DFT results

compound; space group; case; theory; remark; isotropic component of the phosphorus-31 hyperfine tensor [MHz]; ³¹P anisotropic hyperfine coupling constant b (A∥ = a + 2b) [MHz]
zinc-blende GaP; #216; Nb at the Ga position, charge +1, spin 1/2, about D2d symmetry, nucleus: P with 4 Ga at 2.35 to 2.36 Å, 4.55 Å from the atom with the most spin, mean of 4 alike; DD-PBE0 on HSE06 geometries; the isotropic part lacks core polarization; -1.51; 1.15